First-principles data

Compound; Symmetry; Functional; Result; observed
Ca6AlN5; P63/mcm, No. 193; r2SCAN; "effective hole mass parallel to the ab plane 1.9 m0; c-axis hole effective mass 5.5 m0"; -
alpha-SnF2; C2/c; r2SCAN; "effective mass of holes in a direction inclined at 7° to [101] 0.73 m0; effective mass of holes in the b direction 1.2 m0; effective mass of holes in a direction inclined at 9° to [10−1] 4.5 m0"; -
TlSrSeCl; R3m, No. 160; r2SCAN+rVV10; "effective hole mass parallel to the ab plane 1.8 m0; c-axis hole effective mass 0.62 m0"; -
gallium antimonide (GaSb); P42/mnm, No. 136; r2SCAN+rVV10; "effective hole mass parallel to the ab plane 0.31 m0; c-axis hole effective mass 0.63 m0"; GaSb (F-43m): hole mass = 0.28 m_e, hole mass = 0.06 m_e (smallest effective mass)